DFT results

1. TiVGe in Pnma, No. 62, (100) facet, thickness t = 9.9 Å: r²SCAN (remark: doubtful: the cells may be in different spin or electronic states, so their differences needn't come from the stated change) electronic DOS in a window of about ±0.2 eV centered on the Fermi energy 0.715 states/eV per atom
2. scandium oxyiodide in C2/m, No. 12, sheet, 1L: r²SCAN+D3(BJ) hole effective mass (harmonic mean over directions) 0.479 m₀
3. Y₂ZnGa₃ in P3m1, No. 156, neutral Y vacancy (site 1 of 2), vs. pure elements, 24 atoms/cell: HSE06 (remark: doubtful: it includes the strain energy of another functional's geometry) E_form 2.6 eV
4. Ni₃Sn₂Sb₂ in Cm, No. 8, (010) facet, thickness t = 8.1 Å: MACE-MPA-0 (machine-learned potential) surface formation energy 0.8 J m-2